r2SCAN-D4//ωB97X-D3(BJ) run on dissociative electron capture by Mo(CO)2(NO) in the gas phase giving Mo(CO)2 + NO⁻ (remark: not checked against measurements; a ground state's spin is unsure) finished: thermochemical threshold at 0 K = 2.88 eV
transition-state theory on rev-vdW-DF2//r2SCAN+rVV10 run on clean Ru(0001), (1,3-cyclohexadiene)(p-cymene)ruthenium adsorbed on a full inhibitor layer of acetylacetone (enol) (bound by Hacac → C5H7O2* + ½ H2; 2.5 per nm²), less one molecule per cell,, 1.57 nm² cell, gas at 10 Pa (remark: not checked against measurements; with estimated vibrations) finished: log10 of the equilibrium fractional coverage by the intact molecule at 250 °C, ignoring reactions = -7.5
rev-vdW-DF2 run on P in place of one Si atom 5.1 Å below the Si-terminated C49-TiSi2(021) surface, axes a < c < b (remark: the real surface would probably be partly covered by its own adatoms) finished: height of the phosphorus atom over the uppermost atoms of the pristine surface = -5.08 Å, P offset from the lattice site = 0.01 Å, nearest-neighbor P–Si distance = 2.53 Å, nearest-neighbor P–Ti distance = 2.61 Å, net charge on phosphorus (Bader partitioning) = -1.03 e, maximum displacement of the host atoms = 0.05 Å
rev-vdW-DF2//r2SCAN+rVV10 run on clean Cu(111), reaction Hf(NMe2)4 → Hf(NMe2)3* + NMe2* (Hf(NMe2)4 = tetrakis(dimethylamido)hafnium) at a full inhibitor layer of ethanol (bound by EtOH → C2H5O* + ½ H2; 4.7 per nm²), 1.48 nm² cell (remark: not checked against measurements; a product has no bond to the surface, and might desorb; includes a rearrangement of the surface; the inhibitors move aside, over an unknown barrier) finished: reaction energy with the products still adsorbed, referenced to the separated reactants = -0.79 eV
ωB97M-V/C-PCM//B3LYP-D4 with no outer waters run on the aqueous equilibrium [Cu(H2O)4]⁺ + CHO2⁻ ⇌ [Cu(CHO2)(H2O)2] + 2 H2O, ligand, in any protonation state: formate (remark: the same calculation in ωB97M-V/SMD missed its lab check) finished: lg K for complex formation at 25 °C = 8.1
ωB97X-D3(BJ) run on gaseous VOCl3⁺, doublet, cation of: trichlorooxovanadium finished: least positive Hirshfeld spin population of any chlorine atom = 0.02, maximum Hirshfeld spin population on a single Cl atom = 0.52
r2SCAN on r2SCAN+rVV10 geometries run on free-standing (001) slab of polar orthorhombic (Pca21) ZrO2 with 6 cation layers, polar axis c, 1×2 cell, with 2 × (OH⁻ added on the positive face and H⁺ added on the negative face), doped with 1 Al for Zr and 1 interstitial H per 53 Å² cell, dopants in the outermost cation layer at the polarization's positive face (remark: not checked against measurements) finished: solution energy E_sol of Al from corundum and H2O, with release of monoclinic ZrO2 = -0.809 eV per Al
DFT-r2SCAN run on Si-doped ZnO (P63mc, 2.78% of Zn sites substituted, 1.2×10²¹ cm⁻³), periodic array of neutral dopants, at the undoped r2SCAN lattice, no spin-orbit coupling (remark: not checked against measurements) finished: valence-band shift ΔEv relative to the undoped crystal, aligned at the host cores = -0.017 eV, spectral weight retained by the valence band edge = 81 %, proportion of the VBM wavefunction residing on Si = 0.0 %, ΔEC on doping (host-core aligned) = -0.123 eV, unfolded weight at the conduction band edge Ec = 98 %, atom-projected weight of Si at the conduction band edge EC = 1.0 %
a collision-limit estimate on PBE0-D3(BJ) run on the gas-phase reaction Zr(MeCp)(OtBu)3 → Zr(MeCp)(OtBu)2 + OtBu (remark: not checked against measurements) finished: log10 of an upper bound on the high-pressure rate constant in s⁻¹ at 200 °C = -28.0, log10 of an upper bound on the high-pressure rate constant in s⁻¹ at 300 °C = -19.5, log10 of an upper bound on the high-pressure rate constant in s⁻¹ at 400 °C = -13.6
DFT-PBEsol run on CuLuSb2 (P4/nmm), r2SCAN structure finished: (ρ₀λ)_a, constant mean free path = 14.2 ×10⁻¹⁶ Ω m², ρλ along the c axis at constant λ = 37.4 ×10⁻¹⁶ Ω m², ρλ product (constant mean free path, from the direction-averaged conductivity) = 17.9 ×10⁻¹⁶ Ω m²
a mean-field microkinetic model on optB88-vdW//rev-vdW-DF2 (worse than guessing on published processes) run on MoCp(CO)2(NO)/purge/O3/purge sequence for thermal ALD of Mo on Mo(321), doses: 10 Pa for 2 s then 100 Pa for 10 s, with 5 s purges (remark: this model missed its lab check; every site acts as a step edge in the model; the model has no sink for the precursor's carbon, so any that stays limits growth; saturation is unsure, as dense layers rebuild the surface) finished: minimum temperature of the ALD window, scanned from 50 to 400 °C = 325 °C
harmonic transition-state theory on RPBE//rev-vdW-DF2 run on reaction C2* → 2 C* on Al/Sc-terminated Al3Sc(111) precovered with 13.8 Al per nm², 1.16 nm² cell finished: 200 °C forward rate constant, log10(k/s⁻¹) = 9.8, 300 °C forward rate constant, log10(k/s⁻¹) = 10.4, 400 °C forward rate constant, log10(k/s⁻¹) = 10.8, log10 of the reverse rate constant in s⁻¹ at 300 °C, per site at unit coverages = 1.9
DFT-r2SCAN run on Σ9 (221)[1-10] symmetric tilt grain boundary in CsCl-type NiAl (remark: a lower structure may exist) finished: minimum Al–Al separation = 2.65 Å, shortest Al–Ni interatomic distance = 2.34 Å, minimum Ni–Ni separation = 2.40 Å
DFT-PBEsol run on the Σ51 (551)[1-10] symmetric tilt grain boundary in diamond-cubic Ge (remark: not checked against measurements) finished: W_sep = 1.82 J m⁻²
r2SCAN+rVV10 run on wurtzite ZnO doped with 33.3% Ca on the cation sites, stress-free, one quasi-random Zn32Ca16O48 cell, lowest unconstrained path found for polarization reversal in 48 formula units (remark: not checked against measurements) finished: transition-state energy for polarization switching, relative to the initial polar state = 35.3 meV per formula unit
harmonic transition-state theory on r2SCAN+rVV10//rev-vdW-DF2 run on reaction NbCp(CO)4* → NbCp(CO)3* + CO* on Si-terminated NbSi2(10-12) (remark: the same calculation in rev-vdW-DF2 missed its lab check on barriers; the surface itself rearranges) finished: log10 of the reverse rate constant in s⁻¹ at 300 °C, per site at unit coverages = -3.4